bare Al(111), loss peak (mostly the symmetric C-H stretch of CH3 bonded to N) in the infrared difference spectrum (after less before, reacting groups only, field normal to the surface, 20 cm-1 line width) of the step SiMe3* → SiMe2* + Me* (earlier: SiMe3(NMe2) dissociates at its bond to NMe2), 1.1 nm² cell by r2SCAN+rVV10 (remark: such values missed their lab check in r2SCAN+rVV10; the product may have lower forms) → harmonic vibrational frequency 2962 cm⁻¹
HfO2(-111) (monoclinic, hydroxylated, terminal OH 2.3/nm², bridging OH 2.3/nm²), band of the antisymmetric Mo-Cl stretch of Cl bonded to Hf and Mo (one mode per cell) at the reacting site after the step O-H* + MoOCl4 → O-MoOCl3* + HCl, lateral cell size 1.3 nm² by PBEsol (remark: other bonds also changed, which the equation doesn't show; the product may have lower forms) → bond length averaged over the stretching bonds 2.349 angstrom